DFT results

crystal	method	C11 [GPa]	C12 [GPa]	C44 [GPa]
rock-salt LaBi	PET-OMAD-S (machine-learned potential)	110.6	23.86	-3.62